First-principles data

formula  symmetry  system  method  remark  result
Ca3PbGe2O8  C2, #5  -  r2SCAN  -  energy of formation -2.45 eV/atom
Cd7ZnS5Se3  P3m1, #156  neutral cadmium monovacancy (V_Cd) (site 3 of 7), 48-atom host supercell, chemical potentials taken from the elemental phases  AM05  doubtful: it includes the strain energy of another functional's geometry  defect formation energy 3.98 eV
HfRuPdGa  I-4m2  neutral H interstitial, 32-atom cell  r2SCAN  -  largest shift of a host atom 0.110 Å
Nb2Cr3Co  R-3m  Ni substituting for Co, 1 in 4  GAM  doubtful: it includes the strain energy of another functional's geometry  substitution energy -0.19 eV